Computed values

Q³ α-cristobalite SiO2(101) surface (4.9 SiOH nm⁻²), band of the Si-O stretch of OH bonded to Si (mixed with the bend of OH bonded to Si; motion of the slab's own bonds; 4 modes per cell) at the reacting site before the step O-H* + Hf(NEtMe)4 → O-Hf(NEtMe)3* + HNEtMe, computational cell 1.6 nm² in area by PBEsol (remark: not checked against measurements) -> absolute IR intensity A per cell (E-field perpendicular to the surface) 300 km/mol
otherwise hydrogen-saturated 2×1 silicon (001) surface, band of the antisymmetric deformation of GeH3 bonded to Si (4 modes per cell) at the reacting site after the step Ge2H6(g) → GeH3* + GeH3* (at the two atoms of one dimer (bare Si and bare Si)), computational cell 2.4 nm² in area by PBEsol (remark: not checked against measurements; the product may have lower forms) -> absolute IR intensity A per cell (E-field perpendicular to the surface) 2.0 km/mol